We ran PBE on the AgInY(110) surface (I4mm) (thickness t = 12.4 Å) and found that its E_surf is 0.67 J m-2.

When the C3NTi4(11-20) surface (R-3m) (thickness t = 4.5 Å) is calculated with PET-OMAD-S (machine-learned potential), the E_surf is 3.90 J m-2.

We ran r²SCAN on an As atom occupying a P lattice site (As_P) in antifluorite Ir2P (1 of 8 replaced) and found that its ΔE_sub is 1.34 eV.

When the (110) surface of MnFe2Ni3 (Pmmm) (6.1 Å film) is calculated with PBEsol, the E_surf is 2.42 J m-2.

When a Sb atom occupying a Cd lattice site (Sb_Cd) in ordered Cd0.5Zn0.5S (Cmc2_1) ((10-10) biaxial strain ε∥ = -2% (ordered-cell indexing), 12.5% Sb) is calculated with HSE06, the calculated largest spacing between adjacent energy levels near the Fermi level is 1.334 eV, the calculated HOMO-LUMO gap is 0.000 eV, the total spin moment per cell is 0.997 μ_B and the largest atomic spin magnetic moment is 0.281 μ_B.

When the (110) surface of HfSnO4 (C2/m) (11.3 Å film) is calculated with r²SCAN+rVV10 (remark: doubtful: it includes the strain energy of another functional's geometry), the E_surf is 1.21 J m-2.

When an isolated sheet of CrSiTe3 (R-3) (N = 2 layers) is calculated with r²SCAN+rVV10, the ionization energy is 5.23 eV.

We ran PBE on a substitutional Ba atom (Ba_Rb) in bcc Rb (1 of 32 replaced) and found that its ΔE_sub is 0.54 eV.